| Compound | Symmetry | Method | Computed band gap [eV] |
|---|---|---|---|
| V<sub>3</sub>HfCN<sub>3</sub> | I4mm | DFT (PBEsol) | 0.00 |